DFT results

PET-OMat-S (machine-learned potential) predicts that a (110) slab of double perovskite barium yttrium tantalate [Fm-3m] (12.0 Å thick film) has a surface energy σ of 1.20 J/m2. PBE predicts that Zr substituting for Y (site 3 of 3) in Y3Sc4N7 [R3m] (1 in 9) has a calculated electronic gap between occupied and empty levels of 0.000 eV. PBEsol predicts that a (111) film of magnesium germanide (roughly 11 angstroms thick) has a unit-cell edge length a of 4.503 Å, a mean NN distance of 2.718 Å and a vertical height h between the lowest and highest atoms of 8.813 Å. PET-OMat-S (machine-learned potential) predicts that Ca3Ag3AsP2 [P-62c] has an atomic volume of 20.8 Å3/atom. PBEsol gives carbon substituting for nitrogen (CN) (site 2 of 3) in YAl7N8 [Cmmm] (C doping level: 6.25%) a unit-cell edge length a of 5.905 Å, a b-axis length of 8.361 Å, a lattice constant c of 5.974 Å, an average nearest-neighbor distance at the 6-coordinate dopant site of 2.136 Å and a change in average atomic volume of 0.953 %. PBEsol predicts that the (100) surface of CePd2Ga2 [P4/nmm] (8.4 Å film) has a work function Φ of 4.05 eV. LDA gives a neutral Ga-on-Al antisite (site 3 of 4) in GaAl2As3 [P3m1] (36-atom cell, from the pure elements) (remark: doubtful: it includes the strain energy of another functional's geometry) a formation energy E_f of 0.38 eV. LDA gives MgCoTi2O6 [R3] a magnetization M of 0.30 μB/atom.